Computed values

r2SCAN run on Ca4Rh3H12 (space group Im-3m, cubic) finished: mass density = 4.18 g/cc, formation energy ΔE_cp relative to the most competing phases = -22 meV atom⁻¹, energy of cohesion = 3.45 eV atom⁻¹, N(E_F) = 0.13 per eV per atom
r2SCAN+rVV10 run on CaIn2Te3I2 (space group P3m1) finished: mass density = 5.13 g/cc, formation energy ΔE_cp relative to the most competing phases = 24 meV atom⁻¹, energy of cohesion = 3.17 eV atom⁻¹